Computed values

H:InP(001)-2×2, neutral O atom on P's site, each dimer carrying one hydrogen atom, supercell area 1.39 nm²; RPBE//r²SCAN+rVV10 (remark: r2SCAN+rVV10 missed its lab check; includes a rearrangement of the surface; the dopant has lost some of that site's bonds); segregation energy from the ninth atomic layer to the top atomic layer (a covered site) (negative if favourable) -0.82 eV